1. Cmc21 Ca3Ti2O7(110) on Pmc21 AlGaN2(100) [wurtzite (11-20)]: r2SCAN+rVV10 with HSE06 band edges VBO (film relative to the substrate) -1.13 eV, CBO (film relative to the substrate) -1.49 eV
2. F-43m AlSb(110) on Fddd Sc2Se3(001): r2SCAN+rVV10 with HSE06 band edges VBO (film relative to the substrate) 0.22 eV, CBO (film relative to the substrate) 0.52 eV
3. AgYTe2 (100) (P-42_1m) grown on GdTaO4 (11-1) (P2/c): r2SCAN+rVV10 with HSE06 band edges (remark: 4f levels left out) VBO (film relative to the substrate) 3.12 eV, CBO (film relative to the substrate) -1.05 eV
4. AlGaAs2 (100) (P-4m2) [zincblende (110)] grown on InGaP2 (112) (P-4m2) [zincblende (110)], coincidence cell 3: r2SCAN+rVV10 with dielectric-dependent hybrid r2SCAN band edges (remark: not checked against measurements) VBO (film relative to the substrate) 0.11 eV, CBO (film relative to the substrate) 0.06 eV
5. AlSb (110) (F-43m) grown on InP (110) (F-43m): r2SCAN+rVV10 with HSE06 band edges VBO (film relative to the substrate) 0.74 eV
6. R-3m RbTbSe2(0001) on P3121 Se(10-10): r2SCAN+rVV10 with HSE06 band edges (remark: 4f levels left out) VBO (film relative to the substrate) 1.44 eV, CBO (film relative to the substrate) 2.41 eV
7. BaTiO3 (100) (P4mm) grown on InSe (0001) (P-6m2): r2SCAN+rVV10 with HSE06 band edges VBO (film relative to the substrate) -1.53 eV, CBO (film relative to the substrate) 0.66 eV
8. Fd-3m C(111) on P63/m Si3N4(0001): r2SCAN+rVV10 with HSE06 band edges VBO (film relative to the substrate) 1.43 eV, CBO (film relative to the substrate) 0.94 eV [lab value: the interface of C with Si3N4: valence band offset = 2.7 eV (C's edge is the higher, film, C is epitaxial graphene on 6H-SiC, XPS)]
9. TlAsS2 (001) (P2_1/c) grown on CaSe (100) (Fm-3m): r2SCAN+rVV10 with HSE06 band edges VBO (film relative to the substrate) -0.14 eV, CBO (film relative to the substrate) -0.84 eV
10. AgGaS2 (110) (I-42d) grown on GaP (110) (F-43m): r2SCAN+rVV10 with HSE06 band edges (remark: this method missed its lab check) VBO (film relative to the substrate) -0.36 eV, CBO (film relative to the substrate) -0.30 eV
11. InGaAs2 (112) (P-4m2) [zincblende (110)] grown on Tm2O3 (110) (Ia-3): r2SCAN+rVV10 with HSE06 band edges (remark: 4f levels left out) VBO (film relative to the substrate) 2.68 eV, CBO (film relative to the substrate) -2.41 eV
12. La2O3 (0001) (P-3m1) grown on Ta3N5 (001) (Cmcm): r2SCAN+rVV10 with HSE06 band edges VBO (film relative to the substrate) -1.12 eV, CBO (film relative to the substrate) 1.92 eV
13. Si2N2O (110) (Cmc2_1) grown on GaF3 (01-12) (R-3c): r2SCAN+rVV10 with HSE06 band edges VBO (film relative to the substrate) 3.29 eV, CBO (film relative to the substrate) 2.18 eV
14. InGaSb2 (112) (P-4m2) [zincblende (110)] grown on AlSb (110) (F-43m): r2SCAN+rVV10 (remark: not checked against measurements) VBO (film relative to the substrate) 0.51 eV, CBO (film relative to the substrate) -0.89 eV
15. I-42d AgGaS2(101) on Fd-3m ZnGa2O4(100): r2SCAN+rVV10 with HSE06 band edges VBO (film relative to the substrate) 2.18 eV, CBO (film relative to the substrate) 0.03 eV
16. I4/mmm K2MgH4(001) on P63/mmc WSe2(0001): r2SCAN+rVV10 with HSE06 band edges VBO (film relative to the substrate) 0.40 eV, CBO (film relative to the substrate) 3.59 eV